{"compound": "Al₄Se₃S", "space_group": "P3m1", "method": "PBE+D3(BJ)", "hole effective mass (harmonic mean over directions) [m_0]": 0.467, "arithmetic mean of the Voigt and Reuss shear moduli [GPa]": 18.77, "isotropic Young's modulus in the Voigt–Reuss–Hill (VRH) scheme [GPa]": 46.97, "elastic modulus C11 [GPa]": 96.76, "elastic modulus C12 [GPa]": 25.72}
{"compound": "Ni2GeO4", "space_group": "Fd-3m", "system": "+1.5% biaxial strain in the (001) plane, other dimensions held", "method": "mBJ", "hole effective mass (harmonic mean over directions) [m_0]": 1.874, "largest atomic spin magnetic moment [μ_B]": 1.787, "measured": "unstrained Ni2GeO4 (cubic, Fd-3m): ordered moment = 2.2 μB (for Ni, 4.2 K)"}
{"compound": "Mg4HfSiO8", "space_group": "C2/m", "method": "r2SCAN", "remark": "doubtful", "hole effective mass (harmonic mean over directions) [m_0]": 3.277}
{"compound": "Ga3P2As", "space_group": "P3m1", "method": "GLLB-SC", "hole effective mass (harmonic mean over directions) [m_0]": 0.201}
{"compound": "CrOBr", "system": "sheet, -3% biaxial strain in its plane", "method": "optB86b-vdW", "hole effective mass (harmonic mean over directions) [m_0]": 0.585, "largest atomic spin magnetic moment [μ_B]": 2.806}
{"compound": "Ga3AlPAs3", "space_group": "Amm2", "system": "+0.8% uniaxial strain along [010]", "method": "LDA", "hole effective mass (harmonic mean over directions) [m_0]": 0.142, "elastic strain energy [meV/atom]": 0.538, "uniaxial stress (tension positive) [GPa]": 0.981}
{"compound": "GeSi₃O₈", "space_group": "P2/m", "system": "fixed SnSi₃O₈ cell", "method": "PBEsol", "hole effective mass (harmonic mean over directions) [m_0]": 1.334}
{"compound": "YAl2N3", "space_group": "Cmc21", "system": "-1% uniaxial strain along [010]", "method": "PBEsol", "hole effective mass (harmonic mean over directions) [m_0]": 1.226, "elastic strain energy [meV/atom]": 0.653, "uniaxial stress (tension positive) [GPa]": -1.633}
{"compound": "InGaAlP3", "space_group": "P3m1", "system": "+2% biaxial strain in the (0001) plane, other dimensions held", "method": "TASK", "hole effective mass (harmonic mean over directions) [m_0]": 0.295}
{"compound": "TiO₂ (titanium dioxide)", "space_group": "P3₂21", "system": "+2.4% biaxial strain in (0001), no Poisson relaxation", "method": "PBEsol", "remark": "doubtful", "hole effective mass (harmonic mean over directions) [m_0]": 1.668, "measured": "unstrained TiO2 (anatase, I41/amd): hole mass = 0.8 m_e (298 K)"}
{"compound": "HgZn₅S₆", "space_group": "Pm", "system": "fixed HgZn₅Se₆ cell", "method": "PBEsol", "hole effective mass (harmonic mean over directions) [m_0]": 0.304}
{"compound": "YGaN₂", "space_group": "P4̄m2", "method": "LDA", "hole effective mass (harmonic mean over directions) [m_0]": 1.321, "arithmetic mean of the Voigt and Reuss shear moduli [GPa]": 30.16, "isotropic Young's modulus in the Voigt–Reuss–Hill (VRH) scheme [GPa]": 84.46, "elastic modulus C11 [GPa]": 229.2, "elastic modulus C12 [GPa]": 70.76}
{"compound": "MgZnSnSiO₆", "space_group": "R3", "method": "PBE", "remark": "doubtful", "hole effective mass (harmonic mean over directions) [m_0]": 3.613}
{"compound": "V₂O₅ (vanadium pentoxide)", "space_group": "Pmmn", "system": "uniaxial strain ∥ [100]: +2%", "method": "LDA", "hole effective mass (harmonic mean over directions) [m_0]": 1.767, "elastic strain energy [meV/atom]": 3.172, "uniaxial stress (tension positive) [GPa]": 4.323}
{"compound": "CdZnSi₂O₆", "space_group": "R3", "method": "RPBE+D3", "remark": "doubtful", "hole effective mass (harmonic mean over directions) [m_0]": 2.314}
{"compound": "Pb2HfSnO6", "space_group": "P4/mmm", "system": "at 2.5 GPa", "method": "PBE", "remark": "doubtful", "hole effective mass (harmonic mean over directions) [m_0]": 1.671}
{"compound": "CdHgZn2Te4", "space_group": "Cm", "method": "PBE+D3(BJ)", "hole effective mass (harmonic mean over directions) [m_0]": 0.117}
{"compound": "phosgenite-type Pb₂CO₃Br₂", "method": "PBEsol", "hole effective mass (harmonic mean over directions) [m_0]": 0.843}
{"compound": "Ga₂Al₃N₅", "space_group": "R3m", "system": "under +4.5% shear between [112̄0] and [11̄00]", "method": "PBEsol", "hole effective mass (harmonic mean over directions) [m_0]": 0.564, "elastic strain energy [meV/atom]": 9.131, "shear stress τ [GPa]": 5.997}
{"compound": "Sc₈AlInN₁₀", "space_group": "R3̄m", "method": "PBE", "hole effective mass (harmonic mean over directions) [m_0]": 0.577}
{"compound": "Mg₂CdZnSe₄", "space_group": "P3m1", "method": "PBEsol", "hole effective mass (harmonic mean over directions) [m_0]": 0.376, "arithmetic mean of the Voigt and Reuss shear moduli [GPa]": 16.47, "isotropic Young's modulus in the Voigt–Reuss–Hill (VRH) scheme [GPa]": 44.69, "elastic modulus C11 [GPa]": 74.69, "elastic modulus C12 [GPa]": 42.75}
{"compound": "HfGeSi₂O₈", "space_group": "C2", "method": "PBEsol", "remark": "doubtful", "hole effective mass (harmonic mean over directions) [m_0]": 2.998}
{"compound": "Zn₄GeSiO₈", "space_group": "I4̄", "system": "uniaxial strain ∥ [100]: +3%", "method": "PBE", "remark": "doubtful", "hole effective mass (harmonic mean over directions) [m_0]": 3.022}
{"compound": "GeSi15", "space_group": "P3m1", "system": "+2.4% shear strain between [0001] and [11-20]", "method": "PBEsol", "remark": "doubtful: the gap is so narrow that the bands may be inverted", "hole effective mass (harmonic mean over directions) [m_0]": 0.244}
{"compound": "MgZn₂O₃", "space_group": "Cmc2₁", "system": "uniaxial strain ∥ [010]: -2%", "method": "PBEsol", "remark": "doubtful", "hole effective mass (harmonic mean over directions) [m_0]": 0.796}
{"compound": "Sr₃HfTi₂O₉", "space_group": "P4/mmm", "system": "at 4 GPa", "method": "PBE", "remark": "doubtful", "hole effective mass (harmonic mean over directions) [m_0]": 1.300}
{"compound": "Na₆S₅O", "space_group": "P31m", "system": "+3.6% equibiaxial strain in (0001)", "method": "PBEsol", "remark": "doubtful", "hole effective mass (harmonic mean over directions) [m_0]": 2.293}
{"compound": "TiSiO₄ (titanium orthosilicate)", "space_group": "P6₃mc", "method": "r2SCAN", "remark": "doubtful", "hole effective mass (harmonic mean over directions) [m_0]": 1.806}
{"compound": "rock-salt magnesium sulfide", "system": "under +5.4% shear between [001] and [110]", "method": "PBE", "hole effective mass (harmonic mean over directions) [m_0]": 0.497, "elastic strain energy [meV/atom]": 8.783, "shear stress τ [GPa]": 2.916}
{"compound": "Mo2S3Se", "space_group": "C2/m", "method": "PBE+D3(BJ)", "hole effective mass (harmonic mean over directions) [m_0]": 0.781}
{"compound": "SrLaInO₄", "space_group": "I4mm", "method": "PBE", "hole effective mass (harmonic mean over directions) [m_0]": 0.816}
{"compound": "K₃Ta₂NbO₉", "space_group": "P4/mmm", "system": "under +6.75% shear between [100] and [001]", "method": "r2SCAN", "remark": "doubtful", "hole effective mass (harmonic mean over directions) [m_0]": 1.461}